Simulation summary

Formula; Symmetry; Method; Remark; Bulk over shear modulus; Longitudinal sound speed [km/s]; Transverse sound speed [km/s]; Mean sound speed [km/s]; Debye temperature [K]; Minimum lattice thermal conductivity [W/(m K)]
monoclinic Sr₈Fe₂Ru₂O₁₃; C2/m, no. 12; r2SCAN+U; -; 1.88; 5.75; 3.21; 3.57; 434; 1.1
monoclinic Y₈Zn₂Ga; C2/m, no. 12; DFT (r2SCAN); metallic, and in good metals electrons carry most of the heat; 2.45; 3.94; 2.03; 2.27; 224; 0.49
orthorhombic Ti₂BC; Cmcm, no. 63; DFT (r2SCAN); metallic, and in good metals electrons carry most of the heat; 1.29; 9.90; 6.11; 6.74; 916; 2.6
cubic AgMgCr₄Se₈; F-43m, no. 216; DFT (r2SCAN); metallic, and in good metals electrons carry most of the heat; 4.20; 4.21; 1.79; 2.03; 216; 0.55
UPSe; P4/nmm; DFT (r2SCAN); metallic, and in good metals electrons carry most of the heat; 1.82; 4.10; 2.31; 2.57; 274; 0.62
Ti6Sn2N; Fm-3m; DFT (r2SCAN); metallic, and in good metals electrons carry most of the heat; 3.55; 5.53; 2.50; 2.82; 333; 0.92
monoclinic C₁₃H₁₄O₅; P2₁, no. 4; r2SCAN+rVV10; -; 2.20; 3.95; 2.10; 2.35; 343; 1.1
hexagonal indium phosphite (In₂(HPO₃)₃); P6₃/m, no. 176; DFT (r2SCAN); -; 1.46; 3.40; 2.03; 2.25; 280; 0.73
rhombohedral Ca₂TeS; R-3m, no. 166; r2SCAN+rVV10; -; 1.48; 5.12; 3.06; 3.38; 335; 0.69
monoclinic K₃SbO₄; P2/c, no. 13; DFT (r2SCAN); -; 2.61; 4.66; 2.35; 2.63; 310; 0.81
monoclinic Nd₂O₂(O₂); C2/m, no. 12; DFT (r2SCAN); -; 2.39; 5.75; 2.98; 3.34; 407; 1.1
monoclinic InF₄; C2/m, no. 12; r2SCAN+rVV10; -; 2.81; 2.79; 1.37; 1.54; 183; 0.49
C14 Laves phase ErTc₂; -; DFT (r2SCAN); metallic, and in good metals electrons carry most of the heat; 14.7; 4.22; 1.05; 1.20; 137; 0.51
HfNiZn11; C2/m; DFT (r2SCAN); metallic, and in good metals electrons carry most of the heat; 1.86; 4.78; 2.67; 2.97; 367; 0.96
orthorhombic ScZrRu; Cmcm, no. 63; DFT (r2SCAN); metallic, and in good metals electrons carry most of the heat; 1.89; 5.28; 2.95; 3.28; 365; 0.87
orthorhombic YScCu₁₀; Pmmm, no. 47; DFT (r2SCAN); metallic, and in good metals electrons carry most of the heat; 2.51; 5.10; 2.60; 2.91; 359; 0.98
tetragonal Zr₅Ge₂Te; I4/mcm, no. 140; DFT (r2SCAN); metallic, and in good metals electrons carry most of the heat; 1.60; 5.64; 3.29; 3.65; 397; 0.91
tetragonal PtAuIn₄; P4/mmm, no. 123; DFT (r2SCAN); metallic, and in good metals electrons carry most of the heat; 3.10; 3.51; 1.67; 1.88; 197; 0.48
tetragonal Sr₂Ca₄Sb₃F₂; I4/mmm, no. 139; r2SCAN+rVV10; metallic, and in good metals electrons carry most of the heat; 1.60; 4.55; 2.66; 2.95; 293; 0.61
orthorhombic La₃Ga₃Si; Imm2, no. 44; DFT (r2SCAN); metallic, and in good metals electrons carry most of the heat; 1.43; 4.38; 2.64; 2.91; 294; 0.62
monoclinic Ni₇Rh₃; C2/m, no. 12; DFT (r2SCAN); metallic, and in good metals electrons carry most of the heat; 2.17; 5.97; 3.19; 3.56; 467; 1.3
orthorhombic VCr₅; Cmmm, no. 65; DFT (r2SCAN); metallic, and in good metals electrons carry most of the heat; 1.19; 6.09; 3.83; 4.22; 535; 1.4
Ba2CuSi3; Fddd; DFT (r2SCAN); metallic, and in good metals electrons carry most of the heat; 1.35; 5.01; 3.05; 3.37; 342; 0.72
In3TeSe3; R-3; r2SCAN+rVV10; metallic, and in good metals electrons carry most of the heat; 2.09; 3.04; 1.64; 1.83; 176; 0.37
CaPtAu; Imma; DFT (r2SCAN); metallic, and in good metals electrons carry most of the heat; 2.51; 3.91; 1.99; 2.23; 246; 0.60
rhombohedral BaSc₃(BO₃)₄; R32, no. 155; DFT (r2SCAN); metallic, and in good metals electrons carry most of the heat; 2.71; 7.41; 3.69; 4.14; 544; 1.6
tetragonal TiCo₂Rh; P4/mmm, no. 123; DFT (r2SCAN); metallic, and in good metals electrons carry most of the heat; 2.57; 5.83; 2.95; 3.31; 422; 1.2
monoclinic Ba₂Mg₃H₁₀; C2/m, no. 12; DFT (r2SCAN); -; 1.47; 5.03; 3.00; 3.33; 425; 1.1
Ta9O21(AsO4); I-4; DFT (r2SCAN); -; 2.22; 6.41; 3.40; 3.80; 476; 1.3
tetragonal Zr₂Ni₉Sn; P4/mmm, no. 123; DFT (r2SCAN); metallic, and in good metals electrons carry most of the heat; 2.05; 5.84; 3.17; 3.54; 452; 1.2
Ti6GaAs2; P-62m; DFT (r2SCAN); metallic, and in good metals electrons carry most of the heat; 1.82; 6.49; 3.66; 4.07; 479; 1.2
rhombohedral magnesium thioaluminate (MgAl₂S₄); R-3m, no. 166; r2SCAN+rVV10; -; 1.80; 5.59; 3.16; 3.52; 382; 0.88